Simulation summary

HSE06 predicts that the (100) surface of Nb8Co (I4/mmm) (4.8 Å film) has a computed bandgap of 0.00 eV. r2SCAN+SOC predicts that the (100) facet of TiRu$_{4}$Ge$_{3}$ (I4/mmm, #139) (slab thickness = 8.5 Å) (remark: doubtful) has a N(E) within ~0.2 eV of E$_{F}$ of 0.548 states/eV per atom. r²SCAN gives the neutral Vac$_{Br}$ defect (site 1 of 2) in NaAg$_{2}$SbBr$_{6}$ (R3, #146) (30-atom cell, μ$_{i}$ = μ$_{i}$(pure element)) a defect formation enthalpy ΔH$_{f}$ of 2.51 eV. GGA-PBEsol predicts that vanadium on the Si site (site 1 of 3) in Fe$_{11}$Si$_{5}$ (Pm$\bar{3}$m, #221) (doped with 20% vanadium) has a cell parameter a of 5.526 Å, a ⟨d$_{NN}$⟩ (dopant site, 8-fold coordination) of 2.392 Å and a change in cell volume per atom of 1.310 %. HSE06 gives the (11-20) surface of CdSnAsSb (R3m) (6.7 Å film) (remark: doubtful: it includes the strain energy of another functional's geometry) a specific surface energy of 0.48 J/m^2. LDA predicts that a neutral Sb-on-P antisite (site 1 of 3) in GaAlPSb (P3m1) (48-atom cell, from the pure elements) (remark: doubtful: it includes the strain energy of another functional's geometry) has a defect formation enthalpy ΔH$_{f}$ of 0.31 eV. GW (G₀W₀@r2SCAN) predicts that Cd8SSeTe6 (#8) has a computed largest energy gap near the Fermi level of 1.029 eV and a computed electronic gap between occupied and empty levels of 1.029 eV. rev-vdW-DF2 predicts that a sheet of HfSeHBr (R3m) (2 layers) has an electron effective mass of 0.44 m_e.